PBEsol on HSE06 geometries predicts that substitutional Si on the Al site paired with substitutional Ti on the Al site in aluminum nitride (AlN) (charge +1, spin 1/2, about C1 symmetry, nucleus: Al with 4 N at 1.88 to 1.90 Å, 3.02 Å from the atom with the most spin) (remark: the isotropic part lacks core polarization) has an isotropic ²⁷Al hyperfine coupling a of 19.9 MHz and an axial ²⁷Al hyperfine coupling b (A∥ = a + 2b) of 0.58 MHz.

HSE06 hybrid DFT predicts that substitutional Ca on the Al site paired with substitutional Ge on the Al site in corundum (Al2O3) (charge -1, spin 1/2, about C3 symmetry, nucleus: Al with 6 O at 1.84 to 1.99 Å, 3.51 Å from the atom with the most spin, mean of 3 alike) (remark: this charge is never the stable one; the isotropic part lacks core polarization) has an isotropic ²⁷Al hyperfine coupling a of 7.54 MHz and an axial ²⁷Al hyperfine coupling b (A∥ = a + 2b) of 0.67 MHz.